First-principles data

rock-salt hafnium(III) nitride(001), 4.5 Å thick film by PBEsol -> average DOS within approximately ±0.2 eV of the Fermi level 0.454 states/eV per atom
tetragonal PbSnZr2Ba4O12 [I4/mmm] by SevenNet-0 (machine-learned potential) -> G_VRH 77.31 GPa, Young's modulus (Voigt–Reuss–Hill average) 194.1 GPa, maximum zone-centre vibrational frequency of the computational cell 740.9 cm⁻¹, mixing energy relative to Ba2ZrSnO6 and Ba2ZrPbO6 in the P4/mmm structure 2.413 meV per atom
ilmenite-type magnesium metastannate, substitutional Al impurity at the Sn site, x_Al = 25% by PBEsol -> calculated largest spacing between adjacent energy levels near the Fermi level 3.012 eV, calculated E_LUMO − E_HOMO 0.000 eV [lab value: MgSnO3 (phase not stated): optical gap = 3.38 eV (film, direct allowed, spray-deposited from 1:1 Mg:Sn solution, annealed at 500 C, Tauc plot)]
orthorhombic TiHfSi4 [Amm2] by LDA -> average DOS within approximately ±0.2 eV of the Fermi level 0.240 states/eV per atom
trigonal vanadium(IV) sulfide [P-3m1], two-dimensional (2D) nanosheet, 1-layer by PBE+D3(BJ) -> average DOS within approximately ±0.2 eV of the Fermi level 0.783 states/eV per atom
rhombohedral Sb2Se3 [R-3m] by r²SCAN+rVV10 -> calculated band gap 0.00 eV [lab value: Sb2Se3 (phase not stated): band gap = 1.2 eV (direct, approximate)]
orthorhombic AlGa5As6 [C222] by r²SCAN -> volume 22.8 Å³/atom
Sr2Pd3AuGe4 [C222] by SCAN (remark: doubtful: it includes the strain energy of another functional's geometry) -> ΔH_f -0.77 eV/atom
orthorhombic ZrHfO3Te [Pmm2], two-dimensional (2D) nanosheet, 1-layer by HSE06@PBE -> calculated band gap 1.38 eV
Sc2Ni2Sn [P4/mbm], (100) surface, 10.7 Å film by PW91 -> average DOS within approximately ±0.2 eV of the Fermi level 0.580 states/eV per atom
anatase-type ZrO2 [I41/amd] by LDA -> a-axis lattice constant 3.950 Å, lattice parameter c 10.54 Å, mass per unit volume 4.975 g/cm3, average nearest-neighbor distance 2.041 Å, minimum nearest-neighbour distance 2.041 Å [lab value: ZrO2 (baddeleyite, P21/c): density = 5.73 g/cm³ (single crystal, approximate, natural mineral)]
trigonal AlGaNAs [P3m1], neutral As on the Ga site, 36 atoms per supercell by PBEsol -> average DOS within approximately ±0.4 eV of the Fermi level 0.104 states/eV per atom